DFT results

compound	symmetry	case	functional	result
rhombohedral PtIrGe2Si2	R-3m	-1.2% equibiaxial strain in (0001)	DFT (r2SCAN)	atomic volume 16 Å^3/atom
tetragonal InCu6Ge	P4/mmm	-	DFT (r2SCAN)	enthalpy of formation 0.0 eV per atom